Simulation summary

amorphous indium gallium zinc oxide with an atomic ratio of In:Ga:Zn = 1:3:2, In atom (bonded to 5 O at 2.05 to 2.28 Å), melt-quench model no. 1, without defects | r²SCAN with semicore states (remark: such values missed their lab check, which had only other elements; a learned potential made the glass) | nuclear quadrupole interaction constant C_Q(¹¹⁵In) -185 MHz
amorphous In-Ga-Zn oxide (In:Ga:Zn = 4:1:1), In atom (bonded to 6 O; 3.64 Å from the defect) at interstitial H (charge -1; as a hydroxyl; nearest metals Ga at 2.3 Å, In at 2.4 Å, In at 2.6 Å, Zn at 2.7 Å and In at 2.7 Å) | DFT (r2SCAN) (remark: such values missed their lab check, which had only other elements; a learned potential made the glass; metals trap two of the electrons, and in HSE06 such forms are almost never as stable as charge +1) | nuclear quadrupole interaction constant C_Q(¹¹⁵In) 164 MHz | asymmetry parameter of the nuclear quadrupole interaction 0.86
a-InGaZnO4 (cooling rate 3 K/ps), In atom (with a share of the trapped electrons; neighbours O at 2.04, 2.18, 2.23, 2.34 and 2.59 Å; nearest metal Zn at 2.65 Å; 2.31 Å from the defect) at an O vacancy (charge 0; the missing O was bonded to 1 In, 1 Ga and 2 Zn; nearest metals Zn at 1.4 Å, Zn at 1.7 Å, In at 2.3 Å, Ga at 2.7 Å and Ga at 3.1 Å) | HSE06 on r²SCAN geometries (remark: such values missed their lab check, which had only other elements; a learned potential made the glass; includes a lasting rearrangement of the glass; the sign means little, as η is near 1) | nuclear quadrupole interaction constant C_Q(¹¹⁵In) 385 MHz | asymmetry parameter of the nuclear quadrupole interaction 0.92
amorphous indium gallium zinc oxide with an atomic ratio of In:Ga:Zn = 2:2:1, In atom (bonded to 6 O; 3.06 Å from the defect) at interstitial H (charge -1; as a hydroxyl; nearest metals Ga at 2.7 Å, In at 2.7 Å, In at 2.8 Å, In at 2.9 Å and In at 3.1 Å) | LAK on r²SCAN geometries (remark: such values missed their lab check, which had only other elements; a learned potential made the glass; metals trap two of the electrons, and in HSE06 such forms are almost never as stable as charge +1) | nuclear quadrupole interaction constant C_Q(¹¹⁵In) 213 MHz